Simulation summary

ZnSc2GeO6 in P-6m2 by LDA => hole mass (harmonic mean over directions) 1.034 m_e
MgO₈Ta₂Ti in P2, No. 3 by GGA-PBE => hole mass (harmonic mean over directions) 2.031 m_e
ordered Ga₀.₂₅Al₀.₇₅N in Pm, No. 6, (010) biaxial strain, ε = +2% by LDA => hole mass (harmonic mean over directions) 0.642 m_e
ordered AlP₀.₄As₀.₆ in Imm2, No. 44 by r²SCAN => hole mass (harmonic mean over directions) 0.408 m_e
Hg₃O₁₄Pb₃Sb₂W in P321, No. 150 by GGA-PBE (remark: doubtful) => hole mass (harmonic mean over directions) 1.575 m_e
CaHfO3 in Pm-3m, on the lattice of CaTiO3 by vdW-DF => hole mass (harmonic mean over directions) 1.186 m_e
wurtzite MgTe, (101̄0) biaxial strain, ε = -1.5% by r2SCAN+SOC => hole mass (harmonic mean over directions) 0.472 m_e
CdPbSe₂ in Cm, No. 8 by AM05 => hole mass (harmonic mean over directions) 0.726 m_e
N₄WZn₃ in Pmn2₁, No. 31, (100) biaxial strain, ε = -1.2% by GGA-PBEsol => hole mass (harmonic mean over directions) 1.346 m_e, energy relative to the unstrained cell 2.931 meV/atom, mean in-plane stress, positive in tension -3.050 GPa
Al₂GaInO₆ in P3̄m1, No. 164, uniaxially strained by +1.5% along [0001] by LDA (remark: doubtful) => hole mass (harmonic mean over directions) 1.516 m_e
ordered Si₀.₅Ge₀.₅ in P3m1, No. 156 by rSCAN => hole mass (harmonic mean over directions) 0.167 m_e
BaO₆SnZr₂ in Pmm2, No. 25 by WC (remark: doubtful) => hole mass (harmonic mean over directions) 2.348 m_e
Mo₃S₄Se₄W in Pm, No. 6, -3% (001) biaxial strain, out-of-plane dimension fixed by GFN1-xTB (tight binding) (remark: doubtful: it relaxed to a cell whose proportions differ from the given one's by over 8%) => hole mass (harmonic mean over directions) 1.272 m_e, energy relative to the unstrained cell 20.10 meV/atom, mean in-plane stress, positive in tension -6.119 GPa
BiNbO₄ in Cmmm, No. 65 by GGA-PBE => hole mass (harmonic mean over directions) 0.346 m_e
CdO₃Sn in C2/m, No. 12, (001) biaxial strain, ε = -1% by LAK (remark: doubtful) => hole mass (harmonic mean over directions) 4.355 m_e
GaLiS₂ in Amm2, No. 38 by GGA-PBEsol (remark: doubtful) => hole mass (harmonic mean over directions) 0.985 m_e
cubic BaTiO3 in Pm-3m, -0.5% uniaxial strain along [110] by GGA-PBEsol (remark: doubtful) => hole mass (harmonic mean over directions) 1.143 m_e
In3GaS4 in P3m1 by PBEsol+D3 => hole mass (harmonic mean over directions) 0.254 m_e
MgMnSSe in Pmm2 by PW91+U (remark: not the ground state) => hole mass (harmonic mean over directions) 0.461 m_e, largest spin moment on one atom 4.596 μB
HgSe₆Zn₅ in Pm, No. 6 by rSCAN => hole mass (harmonic mean over directions) 0.269 m_e
CaLiP in P6̄2m, No. 189, (0001) biaxial strain, ε = +1% by rSCAN => hole mass (harmonic mean over directions) 0.353 m_e
CdFH₃Mg in Amm2, No. 38 by GGA-PBE => hole mass (harmonic mean over directions) 0.692 m_e
AsBiK₂S₆Sn in P3, No. 143 by LDA => hole mass (harmonic mean over directions) 0.808 m_e
ZrSnSSe3 in P3m1, +1.2% biaxial strain in the (0001) plane by r2SCAN+rVV10 => hole mass (harmonic mean over directions) 0.700 m_e, energy relative to the unstrained cell 3.321 meV/atom, mean in-plane stress, positive in tension 1.701 GPa
SnGeS3Se in P1, +1.5% biaxial strain in the (001) plane by GGA-PBEsol (remark: doubtful) => hole mass (harmonic mean over directions) 0.533 m_e
AlAuCl₄ in C2/m, No. 12, at 1 GPa by GLLB-SC => hole mass (harmonic mean over directions) 2.576 m_e
ordered Zr₀.₅Ti₀.₅O₂ in Pc, No. 7, uniaxially strained by +1.5% along [100] by GGA-PBEsol (remark: doubtful) => hole mass (harmonic mean over directions) 2.700 m_e
cubic perovskite KO₃Ta, uniaxially strained by -4.5% along [111] by r²SCAN (remark: doubtful) => hole mass (harmonic mean over directions) 1.473 m_e
Al₂GaIn₃N₆ in Cm, No. 8, (001) biaxial strain, ε = -2.4% by GGA-PBEsol => hole mass (harmonic mean over directions) 0.374 m_e, energy relative to the unstrained cell 13.38 meV/atom, mean in-plane stress, positive in tension -6.959 GPa
Bi₂Mg₂Sr in P3̄m1, No. 164 by PBE+D3(BJ) => hole mass (harmonic mean over directions) 0.097 m_e
BiNbO₅ in Cc, No. 9 by GGA-PBE => hole mass (harmonic mean over directions) 2.289 m_e
CuGaI₄ in I4̄, No. 82, (001) biaxial strain, ε = +0.75% by LDA => hole mass (harmonic mean over directions) 0.713 m_e